Computed values

NaTl2ScF6 (space group Fm-3m) by r2SCAN → theoretical density 6.24 g/cm^3, energy relative to competing phases -44 meV/atom
CsLiBeCl4 (space group Ama2) by PBE → theoretical density 2.27 g/cm^3, energy relative to competing phases 0 meV/atom, atomisation energy per atom 3.47 eV per atom
CsBa₂Ta₃O₈S₂ (space group P4/mmm, tetragonal) by PBE → theoretical density 6.64 g/cm^3, energy relative to competing phases 80 meV/atom, atomisation energy per atom 6.33 eV per atom
NaCu₂InI₆ (space group Pm, monoclinic) by r2SCAN+rVV10 → theoretical density 5.16 g/cm^3, energy relative to competing phases 35 meV/atom, atomisation energy per atom 2.64 eV per atom
CrMn₃B₄ (space group Pm, monoclinic) by PBE → theoretical density 6.46 g/cm^3, energy relative to competing phases 25 meV/atom, atomisation energy per atom 5.58 eV per atom, D(EF) 0.65 per eV per atom
Be₂MnO₃ (space group Cc, monoclinic) by r2SCAN+U → theoretical density 3.85 g/cm^3, energy relative to competing phases 83 meV/atom
Cs₃Mn₂F₉ (space group C2, monoclinic) by r2SCAN+U+rVV10 → theoretical density 4.44 g/cm^3
manganese(III) oxide (space group R-3, rhombohedral) by r2SCAN → theoretical density 5.23 g/cm^3, energy relative to competing phases 4 meV/atom, atomisation energy per atom 5.06 eV per atom; vs measured: Mn2O3 (Ia-3): cohesive energy = 2267.9 kJ/mol (enthalpy of atomisation at 298 K); Mn2O3 (phase not stated): density = 4.81 g/cm³
VReBr6 (space group R3) by r2SCAN+U+rVV10 → theoretical density 5.44 g/cm^3, energy relative to competing phases 16 meV/atom
NaBa2OsO6 (space group Fm-3m) by r2SCAN → theoretical density 6.84 g/cm^3, energy relative to competing phases -100 meV/atom, atomisation energy per atom 5.24 eV per atom, D(EF) 0.38 per eV per atom
LaNiBe12 (space group Fm-3c) by r2SCAN+rVV10 → theoretical density 3.49 g/cm^3, energy relative to competing phases 26 meV/atom, atomisation energy per atom 4.14 eV per atom, D(EF) 0.24 per eV per atom
BiGeTe₃ (space group R-3, rhombohedral) by r2SCAN+rVV10 → theoretical density 6.51 g/cm^3, energy relative to competing phases -30 meV/atom, atomisation energy per atom 3.02 eV per atom